At the DFT (PBEsol) level, a (110) slab of Ba5Mg4Ga (film thickness ~9 Å, {110}-oriented with respect to the parent cubic axes, Sn in place of the outermost Ga) shows a density of states within about 0.2 eV of the Fermi level of 1.064 states/eV per atom.
According to DFT (r2SCAN), a (10-11) slab of V7Co6 (with a thickness of about 8 Å) (remark: doubtful: the cells may be in different spin or electronic states, so their differences needn't come from the stated change) has a work function of 4.45 eV.
According to DFT (PBEsol), the (11-20) surface of La2BiTe [R-3m] (6.9 Å film) has a surface energy of 0.91 J/m2.
At the MS-B86bl level, a Ru3Ir(100) slab [Pmmn, orthorhombic] (t_film = 6.4 Å) shows a work function of 5.13 eV.
According to hybrid DFT (HSE06), the (010) surface of RhAsS [Pca21] (5.8 Å film) has an ionization potential of 5.32 eV.
At the DFT (r2SCAN) level, a Ta2NbWC4(110) slab [P4mm, tetragonal] (t_film = 8.8 Å) shows a density of states within about 0.2 eV of the Fermi level of 0.438 states/eV per atom.
At the r²SCAN+SOC level, a Ta4Al5(110) slab [I4/mmm, tetragonal] (t_film = 12.5 Å) shows a density of states within about 0.2 eV of the Fermi level of 0.418 states/eV per atom.
According to hybrid DFT (HSE06), an Y3PdAl3Si2(10-10) slab [P-62m, hexagonal] (t_film = 5.9 Å) has a work function of 3.22 eV.
At the HSEsol level, Sc2AlNbO7 [Cm] shows a computed smallest direct gap of 6.004 eV.
According to DFT (PBEsol), the point defect Mn_{Cu} in CoCuSn4 [P4/mmm, tetragonal] (1 of 4 replaced) (remark: doubtful) has a net spin moment of the cell of 2.603 μB.
According to hybrid DFT (HSE06), the point defect Ti_{Fe} (12-fold site) in epsilon-Fe5Al8 (1 of 10 replaced) has a density of states within about 0.4 eV of the Fermi level of 0.264 states/eV per atom, a spin polarisation near the Fermi level of -8.16 %, a net spin moment of the cell of 21.75 μB and a largest spin moment on one atom of 2.965 μB.
According to BLYP, a La2NBi(100) slab [P4/nmm, tetragonal] (t_film = 9.5 Å) has an ionization potential of 2.29 eV.
According to r²SCAN+rVV10, a BaAlSnH(11-20) slab [P3m1, trigonal] (t_film = 4.6 Å) has an electron affinity of 3.17 eV.
According to LAK, CdHg2Se3 [Cmc21] has a volume of 31.2 Å³/atom.
According to hybrid DFT (HSE06), a neutral Cd interstitial in CdHgSe2 [I-42d] (32-atom cell) has a computed gap between filled and empty levels of 0.000 eV.
According to DFT (r2SCAN), a PtAu(100) slab [Cmmm, orthorhombic] (t_film = 8.3 Å) has a mean distance to the nearest neighbour of 2.688 Å, a distance between the film's outermost nuclei of 7.029 Å and a shortest distance between two atoms of 2.612 Å.
According to r²SCAN+rVV10, HfZr4Se10 [C2/m, monoclinic] has a computed widest gap near the Fermi level of 0.615 eV and a computed gap between filled and empty levels of 0.615 eV.
At the DFT (PBEsol) level, the point defect Sr_{Ba} in melilite-type Ba2CoSi2O7 (25% Sr substitution) shows a net spin moment of the cell of 6 μB and a largest spin moment on one atom of 2.437 μB.
According to DFT (PBEsol), a (110) slab of Ti3TaNb (slab thickness of about 10 Å, surface indexed in the ordered cell) has a density of states within about 0.2 eV of the Fermi level of 1.619 states/eV per atom.
According to hybrid DFT (HSE06), AuCu3Sn4 [P-3m1, trigonal] has a density of states within about 0.4 eV of the Fermi level of 0.284 states/eV per atom.
At the DFT (PBEsol) level, the neutral point defect Vac_{Hf} (site 3 of 3) in Hf5In3 [Cmmm, orthorhombic] (supercell of 32 atoms) shows a density of states within about 0.4 eV of the Fermi level of 0.849 states/eV per atom.
According to DFT (r2SCAN), the (001) surface of BaIrIn2 [Cmcm] (12.1 Å film) has a surface energy of 0.81 J/m2.
At the WC level, the neutral point defect Vac_{Ba} (12-fold site) in Ba3LaFe2O9 [P-3m1, trigonal] (relative to the pure elements, supercell of 30 atoms) (remark: doubtful: it includes the strain energy of another functional's geometry) shows a formation energy of 8.59 eV.
At the DFT (r2SCAN) level, RuNi2Cu [R3m] shows a formation energy of 0.17 eV/atom.
According to hybrid DFT (HSE06), the neutral point defect Vac_{Ni} in TaNi2Al3 [P4/mmm, tetragonal] (supercell of 24 atoms) has a density of states within about 0.4 eV of the Fermi level of 0.256 states/eV per atom.
According to hybrid DFT (HSE06), the neutral point defect Ti_{i} in Sc14HfTi [Amm2, orthorhombic] (supercell of 32 atoms) has a density of states within about 0.4 eV of the Fermi level of 1.057 states/eV per atom.
At the DFT (r2SCAN) level, a FePt2Zn(110) slab [P4/mmm, tetragonal] (t_film = 5.9 Å) shows a work function of 4.93 eV.
According to DFT (PBEsol), the neutral point defect Pt_{Fe} in Fe4Pt3Pd [P4/mmm, tetragonal] (relative to the pure elements, supercell of 32 atoms) has a formation energy of 0.07 eV.
At the PET-OMat-S (machine-learned potential) level, Ti3MoC4 [C2/m, monoclinic] (remark: without LO-TO splitting) shows a highest zone-center phonon of 708 cm-1.
According to hybrid DFT (HSE06), the (110) surface of PdCrO4 [I41md] (8.9 Å film) has an ionization potential of 7.84 eV.
According to HISS, RuPb2 [I4/mcm, tetragonal] has a bulk modulus of 108 GPa.
At the r²SCAN+D3(BJ) level, Hf2Zr2Se5Te3 [P3m1, trigonal] shows a lattice constant a of 3.836 Å and a lattice constant c of 25.73 Å.